crystal & case & theory & H-C distance (bond that the reaction forms) [Å] & H-C Mayer bond order (bond that the reaction forms) \\
\hline
the reactant complex of the gas-phase protolysis MoCp2Cl2 + CH3OH → Mo(CH3O)CpCl2 + CpH & singlet & ωB97X-D3(BJ) & 2.93 & 0.00 \\